Computed values

crystal, symmetry, system, functional, remark, result
CoCr₃Te₈, "C2/m, #12", "ultrathin sheet, 2 layers thick", HSE12s, -, DOS within ~0.2 eV of E_F 0.341 states/eV per atom; spin polarization near the Fermi level 19.06 %; max. atomic spin moment m_s 3.361 μB
CoGePt, "P3m1, #156", -, SevenNet-l3i5 (machine-learned potential), without LO-TO splitting, highest Γ-point phonon frequency 250 cm^-1
CN₂TaW₂, "P3m1, #156", "neutral vacant nitrogen site (Va_N) (next to 3 Ta and 3 W), relative to the pure elements, supercell of 24 atoms", LAK, doubtful: it includes the strain energy of another functional's geometry, energy of formation 2.6 eV
BLaPt₃, "Pm, #6", "neutral boron-on-platinum antisite defect (B_Pt) (12-fold site), 30-atom host supercell", r2SCAN, -, DOS within ~0.4 eV of E_F 0.280 states/eV per atom